First-principles data

At the WC level, orthorhombic TaTiSi2 (Cmmm, orthorhombic) shows a formation energy from the elements of -0.4 eV/atom.

According to DFT (PBE), Pb4GeSe3Te2 (Cm) has a formation energy from the elements of -0.4 eV/atom.

According to PW91, HfTi (C2) (remark: doubtful: it includes the strain energy of another functional's geometry) has a formation energy from the elements of 0.0 eV/atom.

At the DFT (PBE) level, orthorhombic Lu4La2Mn23 (Imm2, orthorhombic) shows a formation energy from the elements of 0.1 eV/atom.

According to DFT (PBE), tetragonal BaAl2HfO6 (P4/mmm, tetragonal) has a formation energy from the elements of -2.8 eV/atom.

According to DFT (PBEsol), cubic CsNaMnF6 (F-43m, cubic) has a formation energy from the elements of -2.6 eV/atom.

According to DFT (PBEsol), Cs2FeCdGe6N6 (Fm-3m) (remark: doubtful: it includes the strain energy of another functional's geometry) has a formation energy from the elements of 0.7 eV/atom.

At the DFT (LDA) level, monoclinic In4TeSeS2 (Pm, monoclinic) (remark: doubtful: it includes the strain energy of another functional's geometry) shows a formation energy from the elements of -0.5 eV/atom.

At the PBE+D4 level, tetragonal BiInO2Te (I4mm, tetragonal) (remark: doubtful: it includes the strain energy of another functional's geometry) shows a formation energy from the elements of -1.0 eV/atom.

At the PET-OMAD-S (machine-learned potential) level, trigonal Cd2SSe (P3m1, trigonal) shows a formation energy from the elements of -0.6 eV/atom.

At the DFT (PBE) level, trigonal MgCd2S2Se (P3m1, trigonal) shows a formation energy from the elements of -0.9 eV/atom.

According to PBE+U, rhombohedral Gd2SmRh9 (R-3m, rhombohedral) has a formation energy from the elements of -0.5 eV/atom.

At the DFT (PBE) level, orthorhombic SnSiO4 (F222, orthorhombic) shows a formation energy from the elements of -2.0 eV/atom.

At the WC level, InGaScAlS6 (R3) shows a formation energy from the elements of -1.1 eV/atom.

According to TPSS, tetragonal SnSb2Te4 (I-4m2, tetragonal) (remark: doubtful: it includes the strain energy of another functional's geometry) has a formation energy from the elements of -0.1 eV/atom. As measured, SnSb2Te4 (R-3m) has a formation enthalpy of -143.6 kJ/mol, or -0.2126 eV/atom (298 K, EMF measurements).

At the DFT (PBEsol) level, CrTiCN (Cm) shows a formation energy from the elements of -0.9 eV/atom.